| formula | case | theory | avg. Bader charge (bonded O neighbors, pre-kick) [e] |
|---|---|---|---|
| reconstructed bare m-HfO2 (001), with O swapped for 2 Cl at 5.7 nm⁻² | recoil ejection of HfCl2 from the surface, kick away from the surface along its normal, on HfCl2 as a whole, 1 Hf-O and 2 Hf-Cl anchoring bonds, Hf 1.98 Å below the topmost atom, 1.06 nm² cell, 0 K | r²SCAN | -1.29 |